Computed values

DFT (r2SCAN) predicts that β-Ga2O3 (C2/m) with W on 2.5% of the Ga sites (9.5×10²⁰ cm⁻³) (periodic array of neutral dopants, site beside 6 O, at the undoped r2SCAN lattice, no spin-orbit coupling) (remark: not checked against measurements; dopant states pin the Fermi level, so the carrier count is an estimate) has a projection of the CBM state onto W of 15 % and a difference in conduction band edge energy between spin channels (minority minus majority) of -0.021 eV.

TASK on r²SCAN geometries predicts that the monoclinic β polymorph of Ga₂O₃ (C2/m) with Ga-site W doping (site fraction 4.17%, dopant density 1.6×10²¹/cm³) (dopants: neutral and periodic, site neighbors: 6 O, lattice: undoped r2SCAN, site symmetry: m, SOC: off) (remark: not checked against measurements) has a projection of the CBM state onto W of 3.1 % and a difference in conduction band edge energy between spin channels (minority minus majority) of 0.044 eV.

HSE06 on r²SCAN geometries gives rhombohedral InGaZnO₄ (R3m) with W substituting for 11.1% of the In (1.4×10²¹ dopants per cm³) (crystal with separate Ga and Zn layers, neutral dopants in a periodic supercell, undoped r2SCAN lattice parameters, C_s site symmetry, without SOC) (remark: not checked against measurements; dopant states pin the Fermi level, so the carrier count is an estimate) a projection of the CBM state onto W of 13 % and a difference in conduction band edge energy between spin channels (minority minus majority) of 0.206 eV.

LAK on r²SCAN geometries predicts that W-doped In₂O₃ (Ia-3, 9.5×10²⁰ cm⁻³, 3.12% of In sites substituted) (neutral dopants periodically arranged on sites of symmetry 2 with 6-fold oxygen coordination, undoped lattice constants from r2SCAN, SOC omitted) (remark: not checked against measurements; another form is close in energy, and other methods may prefer it) has a projection of the CBM state onto W of 1.1 % and a difference in conduction band edge energy between spin channels (minority minus majority) of 0.026 eV.